Calculated properties

r2SCAN gives Mg2OSe in Pmmn a shear modulus G of 55.4 GPa, a Young modulus of 138 GPa, a Poisson's ratio of 0.25, a mass density of 3.95 g/cm3, an inverse volume compressibility of 88.7 GPa and an AU of 0.65. r2SCAN predicts that Ga4HgMnS8 in P-4 has an energy above the convex hull of 1 meV per atom, a cohesive energy of 3.56 eV atom⁻¹, a mass density of 4.19 g/cm3 and a formation energy with SOC of -0.799 eV atom⁻¹. r2SCAN gives AgCm3SnS7 in P63 a number of 4d electrons per silver atom in filled states of 9.8, a band center ε_4d − E_VBM of occupied Ag states of -3.69 eV, an occupation number n_6d per Cm atom of 1.8, an occupation number n_5f per Cm atom of 7.1, an ε_5f − E_VBM (Cm, occupied states) of -2.68 eV and a number of 5s electrons per tin atom in filled states of 1.2. r²SCAN+rVV10 gives NaYbSe2 in P63/mmc an EFG tensor eigenvalue Vzz for Na of -0.29 ×10²¹ V/m², a Na-site field-gradient asymmetry parameter of 0.01, a magnitude of the Na quadrupole coupling constant of 0.737 MHz, a highest ν_NQR(Na) of 0.368 MHz, an EFG tensor eigenvalue Vzz for Se of 4.00 ×10²¹ V/m² and a Se-site field-gradient asymmetry parameter of 0.05. r²SCAN+rVV10 predicts that Ba3MgSe8Y3 in R-3m has a volume-specific absorption cross-section σ_abs/V of a small sphere in H₂O (400–700 nm) of 1.3 μm²/μm³ and a volume-specific absorption cross-section σ_abs/V of a small sphere in H₂O (700–1350 nm) of 2.6 μm²/μm³. r2SCAN predicts that Cu3Pt13 in Amm2 has a formation energy from the elements of -0.08 eV atom⁻¹. r2SCAN predicts that Au2CaSb in Pmmm has a reflectance (λ = 450 nm) of 47 %, a reflectance (λ = 550 nm) of 48 %, a reflectance (λ = 633 nm) of 46 % and a reflectance (λ = 650 nm) of 50 %. r²SCAN+rVV10 predicts that BiPdSb in P4/nmm has an interband contribution to ε2 at 0.5 eV of 86, an interband contribution to ε2 at 0.75 eV of 85, an interband contribution to ε2 at 1 eV of 80, an interband contribution to ε2 at 1.25 eV of 41, an interband contribution to ε2 at 1.5 eV of 27 and an interband contribution to ε2 at 2 eV of 23.